DFT-PBE predicts that TiMo₂NiSi₄ [Pm, #6] (-3% uniaxial strain along [100]) has a unit-cell edge length a of 4.624 Å, a b-axis length of 4.390 Å, a unit cell dimension c of 5.426 Å, a mass density of 6.233 g/cm3, a nearest-neighbor distance averaged over all atoms of 2.413 Å and a minimum distance from Ni to its nearest neighbors of 2.290 Å.

DFT-PBEsol predicts that ordered PtGe₀.₅Si₀.₅ [Pmc2₁, #26] (+1% biaxial strain in the (001) plane) has a unit-cell edge length a of 3.690 Å, a b-axis length of 6.083 Å, a unit cell dimension c of 5.603 Å, a mass density of 12.96 g/cm3, a nearest-neighbor distance averaged over all atoms of 2.441 Å and a minimum distance from Ge to its nearest neighbors of 2.495 Å.

DFT-PBEsol gives W2Mo2Ge3Si5 [Pm] (+1% uniaxial strain along [010]) a unit-cell edge length a of 4.585 Å, a b-axis length of 4.630 Å, a unit cell dimension c of 7.934 Å, a mass density of 9.049 g/cm3, a nearest-neighbor distance averaged over all atoms of 2.600 Å and a minimum distance from W to its nearest neighbors of 2.593 Å.

DFT-PBE predicts that ordered Sn₀.₂₅Ge₀.₂₅Si₀.₅O₂ [P2/m, #10] (-2.4% biaxial strain in the (001) plane) has a unit-cell edge length a of 4.334 Å, a b-axis length of 2.823 Å, a unit cell dimension c of 9.156 Å, a mass density of 5.568 g/cm3, a nearest-neighbor distance averaged over all atoms of 1.835 Å and a minimum distance from Ge to its nearest neighbors of 1.881 Å.

DFT-PBE gives NbMoN₂ [P3̄m1, #164] (+1.6% biaxial strain in the (0001) plane) a unit-cell edge length a of 2.942 Å, a unit cell dimension c of 5.724 Å, a mass density of 8.393 g/cm3, a nearest-neighbor distance averaged over all atoms of 2.213 Å, a minimum distance from Mo to its nearest neighbors of 2.206 Å and a distance from Mo to its farthest first-shell neighbor of 2.206 Å.

DFT (LDA) predicts that Ga₅AlP₅As [Cm, #8] (at 0.5 GPa) has a unit-cell edge length a of 12.93 Å, a b-axis length of 3.823 Å, a unit cell dimension c of 10.88 Å, a mass density of 4.158 g/cm3, a nearest-neighbor distance averaged over all atoms of 2.293 Å and a minimum distance from As to its nearest neighbors of 2.317 Å.

DFT-PBE predicts that ordered LiTa₀.₅Nb₀.₅O₃ [R3, #146] (+2% uniaxial strain along [0001]) has a unit-cell edge length a of 5.162 Å, a unit cell dimension c of 14.24 Å, a mass density of 5.817 g/cm3, a nearest-neighbor distance averaged over all atoms of 1.938 Å, a minimum distance from O to its nearest neighbors of 1.897 Å and a distance from O to its farthest first-shell neighbor of 2.315 Å.

DFT-r2SCAN gives YNbCS [R3m, #160] (at 1.5 GPa) a unit-cell edge length a of 3.446 Å, a unit cell dimension c of 18.39 Å, a mass density of 5.951 g/cm3, a nearest-neighbor distance averaged over all atoms of 2.384 Å, a minimum distance from S to its nearest neighbors of 2.610 Å and a distance from S to its farthest first-shell neighbor of 2.814 Å.